Simulation summary

According to r²SCAN+rVV10, an isolated Ir adatom on Ir(111) with 0.25 ML of Cu substituted into the surface layer (remark: the added element's arrangement is assumed) has a minimum adatom–Ir distance at the TS of the lowest-barrier hop of 2.35 Å, a transition-state height above the clean surface's topmost atom, for the lowest-barrier hop of 1.63 Å, an atoms-in-molecules (AIM) charge at the saddle point of the minimum-barrier hop of -0.13 e and an absolute Hirshfeld spin moment of the adatom at the saddle point of the easiest hop of 1.14 μB.